Computed values

r²SCAN run on ordered Zr0.25Ti0.75 (10-12) surface (space group P6_3/mmc) finished: surface energy = 2.1 J/m²
r2SCAN+rVV10 run on uzonite (As4S5), (010)-oriented surface finished: surface energy = 0.2 J/m²
r²SCAN run on Mg14InBi (space group P-6m2), (10-11) surface finished: surface energy = 0.6 J/m²
r²SCAN run on LiPtZn3 (110) surface (space group P2_13) finished: surface energy = 1.1 J/m²
r²SCAN run on W2Al (space group P42/mnm), (210) surface finished: surface energy = 2.9 J/m²
r²SCAN run on Co21Ga2B6 (111) surface (space group Fm-3m) finished: surface energy = 2.2 J/m²
r²SCAN run on CuBeGaSe3 (space group Cm), (112) surface finished: surface energy = 0.5 J/m²
r²SCAN run on Fe2Pt (101) surface (space group I4/mmm) finished: surface energy = 2.0 J/m²
r²SCAN run on thortveitite-type Y2Si2O7 (111) surface finished: surface energy = 1.3 J/m²
r²SCAN run on Dy4Mg3Co2 (001) surface (space group P2/m) finished: surface energy = 0.9 J/m²
r2SCAN+rVV10 run on Al11O15N (001) surface (space group Cm) (remark: may be polar) finished: surface energy = 1.5 J/m²
r²SCAN run on Ti3SiC2 (10-10) surface (space group P6_3/mmc) finished: surface energy = 2.1 J/m²